cassiterite (stannic oxide), under +2.25% shear between [100] and [001]; LDA; calculated band gap 0.5 eV [experiment: unstrained SnO2 (tetragonal, P42/mnm): band gap 3.6 eV]
PtPdSi2 (Cc); MACE-MPA-0 (machine-learned potential); B$_{0}$ 166 GPa
Co1 Ir1 Ni1 (P3m1), under +1.5% shear between [0001] and [11-20]; PBEsol (remark: doubtful); net magnetic moment μ 0.0 μB/atom
N8 Nb7 Ta1 (Pmm2), uniaxial strain ε = +1.5% along [010]; r2SCAN; a 2.960 Å; unit-cell parameter b 5.675 Å; cell length c 10.24 Å; density 9.103 g/cm3; average nearest-neighbor distance 2.216 Å; shortest Ta–X distance (X in the first shell) 2.204 Å
O6 Pb1 Sc2 Sn1 (R3), under +4.5% shear between [1-100] and [11-20]; PBEsol; calculated band gap 2.2 eV
CrNbO4 (I-4m2); revTPSS; net magnetic moment μ 0.5 μB/atom
In3 Sn1 (Cmmm), under biaxial strain of -0.75% in the (010) plane; PBE; first-shell In bond distance (max.) 3.580 Å; out-of-plane strain ε$_{⊥}$ for the (010) orientation 0.644 %
cubic BaTiO3 (Pm-3m), +2% biaxial strain in the (111) plane, other dimensions held; GW (G₀W₀@PBEsol); calculated band gap 2.9 eV [experiment: unstrained BaTiO3 (Pm-3m): band gap 3.41 eV (thermal gap from high-temperature equilibrium conductivity (above 600 C), conductivity minimum vs PO2)]
Al2 Cl1 N1, two-dimensional (2D) nanosheet; PW91; electron affinity 2.8 eV
Co4 Ni1 Si10 (I4/mmm); PET-OMat-S (machine-learned potential); C$_{44}$ 81.03 GPa; polycrystalline Poisson's ratio ν (Hill average) 0.325; longitudinal wave speed c$_{L}$ in a polycrystal 7.156 km/s; polycrystalline shear wave velocity 3.645 km/s; Θ$_{D}$ (elastic) 519.2 K
Ga5 In2 N2 Sb5 (Cm); PBEsol; calculated band gap 0.0 eV
Al2 Ga1 Gd1 O6 (Cm); PBEsol; calculated band gap 2.9 eV
K1 Mg1 N2 Y1 (P-4m2), external pressure of 3 GPa; mBJ; calculated smallest direct gap 3.416 eV
TaNbC (P3m1); AM05; density of states within about 0.2 eV of the Fermi energy 0.306 states/eV per atom; mean carrier speed at the Fermi energy 3.455 10⁵ m/s
C2 N3 Nb4 Ti1 (R-3m), external pressure of 5 GPa; PET-OMat-S (machine-learned potential); volume per atom 11 A^3/atom
CsCl-type YRh, uniaxial strain ε = -1.5% along [001]; LDA (remark: without LO-TO splitting); highest-frequency Γ mode without LO–TO splitting 152 1/cm
HfZrO4 (Pc); GW (G₀W₀@PBE); calculated smallest direct gap 5.858 eV
Co1 Mn1 P1 (Pnma), -1.5% biaxial strain in (100), no Poisson relaxation; PBEsol; net magnetic moment μ 0.9 μB/atom [experiment: unstrained Co1 Mn1 P1 (Pnma): saturation moment per atom 1 μB (approximate)]
In2 N3 Y1 (Immm); PET-OMAD-S (machine-learned potential) (remark: without LO-TO splitting); highest-frequency Γ mode without LO–TO splitting 504 1/cm
Ba1 O6 Sr1 Ti1 Zr1 (P4$_{2}$/mmc); PBEsol; formation energy -3.3 eV per atom
Li2GaAlO4 (C2/m), +3% biaxial strain in the (010) plane; PBE+D3(BJ); calculated band gap 4.4 eV
cubic strontium nickel molybdate, external pressure of 4.5 GPa; PBE (remark: doubtful); m$_{h}$* (harmonic average over directions) 0.679 m0
Ga3AlAs3Sb (Cm), +0.8% uniaxial strain along [001]; HSE06@PBE; calculated smallest direct gap 0.988 eV
Ba1 Ca1 O6 Zr2 (Imm2), under +1.5% shear between [001] and [010]; PET-OMat-S+D3(BJ) (machine-learned potential); elastic strain energy 0.807 meV per atom; shear component of the stress tensor 1.225 GPa
hafnium monocarbide (P6$_{3}$mc), under biaxial strain of -1.5% in the (0001) plane; PBE; a 3.609 Å; cell length c 11.12 Å; density 10.09 g/cm3; average nearest-neighbor distance 2.158 Å; shortest C–X distance (X in the first shell) 2.146 Å; first-shell C bond distance (max.) 2.199 Å [experiment: unstrained HfC (fcc, Fm-3m): density 12.76 g/cm³]
As1 B2 Ga2 N3 (Pmm2); LDA; m$_{h}$* (harmonic average over directions) 1.068 m0
Cu1 O3 Zn2 (P3m1); MACE-MPA-0 (machine-learned potential); B$_{0}$ 123 GPa
B2 O6 Pb1 Sn1 (R-3); HSE06@PBE; calculated smallest direct gap 5.419 eV
cubic KCdF3 (Pm-3m); r2SCAN; average nearest-neighbor distance 2.381 Å; a 4.399 Å; avg. NN distance at the Cd site (6 neighbors) 2.199 Å
Sc2GeSiO7 (Cm), on the lattice of In2GeSiO7; PBE; electron effective mass m* 2.42 m0
Al2 Ca1 Hf1 O6 (P4/mmm); r2SCAN+rVV10; formation energy -3.3 eV per atom
In3ScN4 (P3m1), on the lattice of In3AlN4; LAK; electron effective mass m* 0.18 m0